DFT results

With r2SCAN, we obtain for Mg6Au5In in Immm an absorption cross section per particle volume (C_abs/V) for a small sphere immersed in water, 400 to 700 nm of 6.5 μm²/μm³ and an absorption cross section per particle volume (C_abs/V) for a small sphere immersed in water, 700 to 1350 nm of 1.7 μm²/μm³.
Calculations on La1 Ni1 Zn3 in Cmcm with r2SCAN yield an absorption cross section per particle volume (C_abs/V) for a small sphere immersed in water, 400 to 700 nm of 18 μm²/μm³ and an absorption cross section per particle volume (C_abs/V) for a small sphere immersed in water, 700 to 1350 nm of 4.9 μm²/μm³.
With r2SCAN, we obtain for Ga5 Mg4 Ru1 in I4mm an absorption cross section per particle volume (C_abs/V) for a small sphere immersed in water, 400 to 700 nm of 9.7 μm²/μm³ and an absorption cross section per particle volume (C_abs/V) for a small sphere immersed in water, 700 to 1350 nm of 2.6 μm²/μm³.
With r2SCAN, we obtain for Mn1 Si2 Zr6 in P-62m an absorption cross section per particle volume (C_abs/V) for a small sphere immersed in water, 400 to 700 nm of 15 μm²/μm³ and an absorption cross section per particle volume (C_abs/V) for a small sphere immersed in water, 700 to 1350 nm of 4.8 μm²/μm³.
With r2SCAN, we obtain for B5 Ni12 Sn1 in Immm an absorption cross section per particle volume (C_abs/V) for a small sphere immersed in water, 400 to 700 nm of 20 μm²/μm³ and an absorption cross section per particle volume (C_abs/V) for a small sphere immersed in water, 700 to 1350 nm of 4.8 μm²/μm³.
Calculations on TiCu4Zn3 in P4/mmm with r2SCAN yield an absorption cross section per particle volume (C_abs/V) for a small sphere immersed in water, 400 to 700 nm of 12 μm²/μm³ and an absorption cross section per particle volume (C_abs/V) for a small sphere immersed in water, 700 to 1350 nm of 5.9 μm²/μm³.
With r2SCAN, we obtain for Ga4 Pd1 Ru1 Y2 in Amm2 an absorption cross section per particle volume (C_abs/V) for a small sphere immersed in water, 400 to 700 nm of 18 μm²/μm³ and an absorption cross section per particle volume (C_abs/V) for a small sphere immersed in water, 700 to 1350 nm of 6.3 μm²/μm³.
Calculations on Al4 Ir3 La2 Pt1 in P-4m2 with r2SCAN yield an absorption cross section per particle volume (C_abs/V) for a small sphere immersed in water, 400 to 700 nm of 14 μm²/μm³ and an absorption cross section per particle volume (C_abs/V) for a small sphere immersed in water, 700 to 1350 nm of 5.8 μm²/μm³.
Calculations on N4 Pt1 Sr8 in R-3m with r2SCAN+rVV10 yield an absorption cross section per particle volume (C_abs/V) for a small sphere immersed in water, 400 to 700 nm of 14 μm²/μm³ and an absorption cross section per particle volume (C_abs/V) for a small sphere immersed in water, 700 to 1350 nm of 7.2 μm²/μm³.
Calculations on CaCuAu11 in C2/m with r2SCAN yield an absorption cross section per particle volume (C_abs/V) for a small sphere immersed in water, 400 to 700 nm of 27 μm²/μm³ and an absorption cross section per particle volume (C_abs/V) for a small sphere immersed in water, 700 to 1350 nm of 3.3 μm²/μm³.
Calculations on In2 La1 Ni1 Rh1 in P4/nmm with r2SCAN yield an absorption cross section per particle volume (C_abs/V) for a small sphere immersed in water, 400 to 700 nm of 21 μm²/μm³ and an absorption cross section per particle volume (C_abs/V) for a small sphere immersed in water, 700 to 1350 nm of 6.0 μm²/μm³.
Calculations on Hf4C3S in P63/mmc with r2SCAN yield an absorption cross section per particle volume (C_abs/V) for a small sphere immersed in water, 400 to 700 nm of 18 μm²/μm³ and an absorption cross section per particle volume (C_abs/V) for a small sphere immersed in water, 700 to 1350 nm of 5.6 μm²/μm³.
With r2SCAN, we obtain for P1 Sb1 Sc2 in P6₃/mmc an absorption cross section per particle volume (C_abs/V) for a small sphere immersed in water, 400 to 700 nm of 11 μm²/μm³ and an absorption cross section per particle volume (C_abs/V) for a small sphere immersed in water, 700 to 1350 nm of 7.2 μm²/μm³.
Calculations on In1 Ir1 Sr3 in Pmmn with r2SCAN yield an absorption cross section per particle volume (C_abs/V) for a small sphere immersed in water, 400 to 700 nm of 26 μm²/μm³ and an absorption cross section per particle volume (C_abs/V) for a small sphere immersed in water, 700 to 1350 nm of 9.1 μm²/μm³.
Calculations on Ge2 Y1 in Cmmm with r2SCAN yield an absorption cross section per particle volume (C_abs/V) for a small sphere immersed in water, 400 to 700 nm of 15 μm²/μm³ and an absorption cross section per particle volume (C_abs/V) for a small sphere immersed in water, 700 to 1350 nm of 4.3 μm²/μm³.
Calculations on Ca2 Pd7 Pt2 Sr1 in R-3m with r2SCAN yield an absorption cross section per particle volume (C_abs/V) for a small sphere immersed in water, 400 to 700 nm of 19 μm²/μm³ and an absorption cross section per particle volume (C_abs/V) for a small sphere immersed in water, 700 to 1350 nm of 4.9 μm²/μm³.
Calculations on Au1 C1 Hf2 in R-3m with r2SCAN yield an absorption cross section per particle volume (C_abs/V) for a small sphere immersed in water, 400 to 700 nm of 21 μm²/μm³ and an absorption cross section per particle volume (C_abs/V) for a small sphere immersed in water, 700 to 1350 nm of 4.7 μm²/μm³.
With r2SCAN, we obtain for Ir1 P1 Sr1 in P2₁3 an absorption cross section per particle volume (C_abs/V) for a small sphere immersed in water, 400 to 700 nm of 15 μm²/μm³ and an absorption cross section per particle volume (C_abs/V) for a small sphere immersed in water, 700 to 1350 nm of 6.4 μm²/μm³.
Calculations on Cu5 Pd6 Sc1 in Cmmm with r2SCAN yield an absorption cross section per particle volume (C_abs/V) for a small sphere immersed in water, 400 to 700 nm of 16 μm²/μm³ and an absorption cross section per particle volume (C_abs/V) for a small sphere immersed in water, 700 to 1350 nm of 4.4 μm²/μm³.
With r2SCAN, we obtain for CoPt3 in Cmmm an absorption cross section per particle volume (C_abs/V) for a small sphere immersed in water, 400 to 700 nm of 13 μm²/μm³ and an absorption cross section per particle volume (C_abs/V) for a small sphere immersed in water, 700 to 1350 nm of 2.8 μm²/μm³.
Calculations on Ca2PtZn4Ga3 in P-4m2 with r2SCAN yield an absorption cross section per particle volume (C_abs/V) for a small sphere immersed in water, 400 to 700 nm of 21 μm²/μm³ and an absorption cross section per particle volume (C_abs/V) for a small sphere immersed in water, 700 to 1350 nm of 4.5 μm²/μm³.
With r2SCAN, we obtain for Ag4 Al1 Ca2 Zn3 in P-4m2 an absorption cross section per particle volume (C_abs/V) for a small sphere immersed in water, 400 to 700 nm of 27 μm²/μm³ and an absorption cross section per particle volume (C_abs/V) for a small sphere immersed in water, 700 to 1350 nm of 2.2 μm²/μm³.
Calculations on Cu1 Y1 in Pm-3m with r2SCAN yield an absorption cross section per particle volume (C_abs/V) for a small sphere immersed in water, 400 to 700 nm of 30 μm²/μm³ and an absorption cross section per particle volume (C_abs/V) for a small sphere immersed in water, 700 to 1350 nm of 6.0 μm²/μm³.
With r2SCAN, we obtain for Ir7 Mn1 in Fm-3m an absorption cross section per particle volume (C_abs/V) for a small sphere immersed in water, 400 to 700 nm of 8.3 μm²/μm³ and an absorption cross section per particle volume (C_abs/V) for a small sphere immersed in water, 700 to 1350 nm of 2.1 μm²/μm³.